Bi$_{2}$Ca$_{2}$Ba in P-3m1, no. 164
functional: WC
remark: doubtful: it includes the strain energy of another functional's geometry
ΔH$_{mix}$ relative to Ba$_{3}$Bi$_{2}$ (P-3m1) and Ca$_{3}$Bi$_{2}$ (P-3m1): -42.28 meV atom⁻¹